First-principles data

1. HfTiNbN3 (Imm2), (010) surface, 6.5 Å slab: GGA-PBEsol mean density of states in a window of roughly ±0.2 eV centred on EF 0.351 states/eV per atom
2. CuMnAs (P4/nmm), (100) surface, 8.9 Å film: GGA-PBE (remark: not the ground state) mean density of states in a window of roughly ±0.2 eV centred on EF 0.622 states/eV per atom, spin polarization P close to the Fermi level -10.26 %, largest on-site spin moment 3.232 Bohr magnetons
3. MnVSi2 (P2_1): LDA mean density of states in a window of roughly ±0.2 eV centred on EF 0.907 states/eV per atom, spin polarization P close to the Fermi level 0.91 %, largest on-site spin moment 0.445 Bohr magnetons
4. MnCu (R-3m), (11-20) surface, 7.7 Å slab: GGA-PBE (remark: not the ground state) mean density of states in a window of roughly ±0.2 eV centred on EF 0.807 states/eV per atom, spin polarization P close to the Fermi level -44.44 %, largest on-site spin moment 3.816 Bohr magnetons
5. orthorhombic molybdenum hemicarbide, (010) surface, 9.0 Å slab: LDA (VWN) mean density of states in a window of roughly ±0.2 eV centred on EF 0.709 states/eV per atom
6. full-Heusler Ni2MnSn, (110) surface, 4.2 Å slab: r2SCAN+rVV10 mean density of states in a window of roughly ±0.2 eV centred on EF 0.655 states/eV per atom, spin polarization P close to the Fermi level 2.34 %, largest on-site spin moment 4.038 Bohr magnetons
7. Zr3WRu2Si3 (Amm2): GGA-PBE mean density of states in a window of roughly ±0.2 eV centred on EF 0.391 states/eV per atom, Voigt–Reuss–Hill shear modulus 107.1 GPa, modulus of elasticity (Hill average) 270.7 GPa, ν_VRH 0.263, speed of sound (longitudinal, polycrystalline) 6.287 km/s, speed of sound (shear waves, polycrystal) 3.563 km/s
8. ZrMoN2 (P-6m2), (11-20) surface, 7.3 Å slab: GGA-PBEsol mean density of states in a window of roughly ±0.2 eV centred on EF 0.610 states/eV per atom
9. Os (P63/mmc), (10-11) surface, 12.5 Å film: revPBE mean density of states in a window of roughly ±0.2 eV centred on EF 0.850 states/eV per atom
10. tetragonal tungsten silicide (I4/mmm), (001) surface, 11.8 Å slab: GGA-PBEsol mean density of states in a window of roughly ±0.2 eV centred on EF 0.531 states/eV per atom
11. PdNiGe2 (Pmn2_1), (100) surface, 7.0 Å slab: GGA-PBE mean density of states in a window of roughly ±0.2 eV centred on EF 0.459 states/eV per atom
12. alpha-Sn (Fd-3m), (001) surface, 14.9 Å film, hydrogen-capped: LDA mean density of states in a window of roughly ±0.2 eV centred on EF 0.025 states/eV per atom
13. CoFe (R-3m), (11-20) surface, 6.4 Å slab: GGA-PBE mean density of states in a window of roughly ±0.2 eV centred on EF 1.288 states/eV per atom, spin polarization P close to the Fermi level -73.54 %, largest on-site spin moment 2.924 Bohr magnetons
14. AlB2-type ZrB2 (P6/mmm), (11-20) surface, 7.8 Å film: r²SCAN (remark: doubtful: the k-mesh, or the interpolation on it, may be too coarse) mean density of states in a window of roughly ±0.2 eV centred on EF 0.375 states/eV per atom
15. Ru2N (R-3m), (11-20) surface, 4.1 Å film: r²SCAN mean density of states in a window of roughly ±0.2 eV centred on EF 0.997 states/eV per atom
16. aluminium diboride (P6/mmm), (11-20) surface, 10.5 Å slab: r²SCAN mean density of states in a window of roughly ±0.2 eV centred on EF 0.157 states/eV per atom